DFT results

PBEsol run on orthorhombic Ba₂C₃ (Pnnm, orthorhombic) finished: calculated smallest direct gap = 1.026 eV
rMGGAC run on monoclinic MgZn₂CdSTe₃ (Pm, monoclinic) finished: mean electron mass = 0.23 electron masses
HSE06 run on monoclinic Ni₂As₂O₇ (C2/m, monoclinic), at 15 gigapascals finished: lattice constant a = 6.193 Å, lattice constant b = 8.178 Å, lattice constant c = 4.660 Å, density = 5.423 g/cm³, mean distance to the nearest neighbour = 1.721 Å, mean distance from the Ni site to its 6 nearest neighbours = 2.022 Å
HSE06 run on wurtzite ZnS (P63mc), +6.75% shear strain between [1-100] and [0001] finished: calculated smallest direct gap = 3.211 eV, energy relative to the unstrained cell = 8.201 meV/atom, shear stress = 1.944 GPa [measured: unstrained ZnS (2H, P63mc): band gap = 3.91 eV (2 K, gap at Gamma)]
PBEsol+DMFT run on B2 RuAl (Pm-3m), -1.5% biaxial strain in the (110) plane finished: largest lasting moment of a d shell in the paramagnet = 0.126 μB, largest instantaneous moment of a d shell = 1.399 μB, mass enhancement of the quasiparticles = 1.196
HSE06 run on tetragonal TaTiZnGa (I4̄m2, tetragonal), at the lattice parameters of ZrTiZnGa finished: calculated band gap = 0.00 eV
MEAM (force field) run on rhombohedral MnFe₂Co (R3̄m, rhombohedral) (remark: without LO-TO splitting) finished: top optical phonon = 288 cm⁻¹
HSE06 run on CaHfIr2Al (I-4m2) finished: bulk modulus = 130 GPa
HSE12+SOC run on tetragonal Pd₅InP (P4/mmm, tetragonal) finished: calculated band gap = 0.00 eV
PBEsol run on tetragonal BaCu₂As₂ (P4/mmm, tetragonal) (remark: doubtful: two programs disagree under PBEsol) finished: resistivity times mean free path, ρλ (along c) = 16.74 10⁻¹⁶ Ω m²
LDA run on tetragonal Sc₂Au₂CuZnAl₂ (P4̄m2, tetragonal) finished: calculated band gap = 0.00 eV
r²SCAN+D3(BJ)-ATM run on KHg2InSe4 (I222) finished: lowest optical phonon at the zone centre (negative if imaginary) = 38.28 cm⁻¹, mean electronic relative permittivity = 6.057, long-wavelength refractive index (mean over directions) = 2.461